Calculated properties

PET-OMAD-S (machine-learned potential) predicts that Ti4B3C in Pm-3m (remark: without LO-TO splitting) has a highest-frequency Γ mode without LO–TO splitting of 622 cm-1.

r2SCAN+D3(BJ)-ATM gives ilmenite SnCdO3 a volume per atom of 12.9 Å3/atom.

HSE06 gives Cd3GeS3Te in Amm2 an electron effective mass of 0.36 m_0.

MACE-MPA-0 (machine-learned potential) gives NbTaLi2O6 in R3 a volume per atom of 11.0 Å3/atom.